DFT results

| Compound | Symmetry | Case | Method | Remark | Mean atomic volume [Å^3/atom] |
|---|---|---|---|---|---|
| Sr3PdAs4 | Immm | +1.2% biaxial strain in the (001) plane | DFT-PBEsol | - | 26.7 |
| Sr2CAs2ClBr | Cm | - | SevenNet-0+D3(BJ) (machine-learned potential) | doubtful: it relaxed to a cell whose proportions differ from the given one's by over 8% | 26.8 |